{"formula": "Si", "sg": "C2/m", "xc": "WC", "calculated band gap Eg [eV]": 0.19, "measured": "Si (Fd-3m): band gap = 1.1 eV (bulk)"}